Calculated properties

orthorhombic Tl<sub>2</sub>SnO<sub>3</sub> in Pnma
functional: HSE06+SOC
undoped carriers of each sign (900 K): 3.2e+15 per cm³

DyAuGe in P63mc
functional: HSE06
undoped carriers of each sign (300 K): 1.4e+20 per cm³
undoped carriers of each sign (600 K): 1.8e+20 per cm³
undoped carriers of each sign (900 K): 2.3e+20 per cm³

tetragonal AgHg<sub>2</sub>AlTe<sub>4</sub> in I-42m
functional: r2SCAN+SOC
remark: The undoped crystal's own electrons and holes change the coefficient by 10 μV/K or more up to 10¹⁸ per cm³ at 600 K and up to 10¹⁹ at 900 K, and the second set's often at heavier doping and lower temperature too. Those values, of which some even have their sign reversed, hang on the gap, and on giving electrons and holes the same relaxation time. r2SCAN usually makes a gap too narrow. HSE06 gives these bands a gap of 0.74 eV
undoped carriers of each sign (300 K): 2.6e+15 per cm³
undoped carriers of each sign (600 K): 2.5e+17 per cm³
undoped carriers of each sign (900 K): 1.6e+18 per cm³

trigonal Ag<sub>2</sub>GaAlO<sub>4</sub> in P-3m1
functional: r2SCAN+SOC
undoped carriers of each sign (900 K): 2.7e+16 per cm³

MgSnAsP in I212121
functional: r2SCAN+SOC
undoped carriers of each sign (900 K): 6.5e+15 per cm³

tetragonal AgCuInGaTe<sub>4</sub> in I-4
functional: r2SCAN+SOC
remark: The undoped crystal's own electrons and holes change the coefficient by 10 μV/K or more up to 10¹⁸ per cm³ at 600 K and up to 10¹⁹ at 900 K, and the second set's often at heavier doping and lower temperature too. Those values, of which some even have their sign reversed, hang on the gap, and on giving electrons and holes the same relaxation time. r2SCAN usually makes a gap too narrow. HSE06 gives these bands a gap of 0.90 eV
undoped carriers of each sign (300 K): 4.6e+14 per cm³
undoped carriers of each sign (600 K): 1.1e+17 per cm³
undoped carriers of each sign (900 K): 1e+18 per cm³

tetragonal MgCd<sub>2</sub>ZnTe<sub>4</sub> in I-4
functional: r2SCAN+SOC
undoped carriers of each sign (900 K): 1.6e+15 per cm³

monoclinic Ca<sub>2</sub>HfZrN<sub>4</sub> in P2/m
functional: r2SCAN+SOC
remark: The undoped crystal's own electrons and holes change the coefficient by 10 μV/K or more up to 10¹⁸ per cm³ at 900 K, and the second set's often at heavier doping and lower temperature too. Those values hang on the gap, and on giving electrons and holes the same relaxation time. r2SCAN usually makes a gap too narrow. HSE06 gives these bands a gap of 1.37 eV
undoped carriers of each sign (600 K): 1.9e+16 per cm³
undoped carriers of each sign (900 K): 5.4e+17 per cm³

trigonal Mo<sub>2</sub>TeSe<sub>2</sub>S in P3m1
functional: r2SCAN+SOC
remark: The undoped crystal's own electrons and holes change the coefficient by 10 μV/K or more up to 10²⁰ per cm³ at 300 K, up to 10²⁰ at 600 K and up to 10²¹ at 900 K, and the second set's often at heavier doping and lower temperature too. Those values hang on the overlap, and on giving electrons and holes the same relaxation time. r2SCAN can close a real gap. HSE06 gives these bands no gap
undoped carriers of each sign (300 K): 6.5e+19 per cm³
undoped carriers of each sign (600 K): 1.1e+20 per cm³
undoped carriers of each sign (900 K): 1.6e+20 per cm³

monoclinic Au<sub>2</sub>TeS in Cm
functional: HSE06+SOC
undoped carriers of each sign (300 K): 2.4e+19 per cm³
undoped carriers of each sign (600 K): 4.8e+19 per cm³
undoped carriers of each sign (900 K): 8.4e+19 per cm³

SrAgP in P63/mmc
functional: HSE06+SOC
undoped carriers of each sign (600 K): 7.1e+15 per cm³
undoped carriers of each sign (900 K): 3.3e+17 per cm³

rhombohedral AlSnSe in R-3m
functional: HSE06+SOC
undoped carriers of each sign (300 K): 1.1e+20 per cm³
undoped carriers of each sign (600 K): 1.9e+20 per cm³
undoped carriers of each sign (900 K): 2.7e+20 per cm³

Pt3In7 in Im-3m
functional: r2SCAN+SOC
remark: The undoped crystal's own electrons and holes change the coefficient by 10 μV/K or more up to 10²¹ per cm³ at 300 K, up to 10²¹ at 600 K and up to 10²¹ at 900 K, and the second set's often at heavier doping and lower temperature too. Those values, of which some even have their sign reversed, hang on the overlap, and on giving electrons and holes the same relaxation time. HSE06 gives these bands no gap
undoped carriers of each sign (300 K): 2.1e+21 per cm³
undoped carriers of each sign (600 K): 2.1e+21 per cm³
undoped carriers of each sign (900 K): 2.1e+21 per cm³

trigonal Ca<sub>3</sub>Cu<sub>2</sub>Zn<sub>2</sub>P<sub>4</sub> in P-3m1
functional: HSE06+SOC
undoped carriers of each sign (600 K): 1.4e+17 per cm³
undoped carriers of each sign (900 K): 2.1e+18 per cm³

monoclinic AgCuTiTe<sub>3</sub> in C2/m
functional: HSE06+SOC
undoped carriers of each sign (300 K): 7.9e+15 per cm³
undoped carriers of each sign (600 K): 1.7e+18 per cm³
undoped carriers of each sign (900 K): 1.3e+19 per cm³

trigonal CsAu<sub>3</sub>Se<sub>2</sub> in P-3m1
functional: r2SCAN+SOC
undoped carriers of each sign (900 K): 1.1e+15 per cm³